GGA-PBEsol predicts that Ti at the (11-22)[1-100] symmetric tilt grain boundary in hcp Ru (number of solute atoms per unit GB area = 1.06 nm⁻²) (remark: the same calculation in r2SCAN missed its lab check) has a minimum segregation energy over all sites, relative to the most stable bulk Ru site (negative if bound) of -0.30 eV.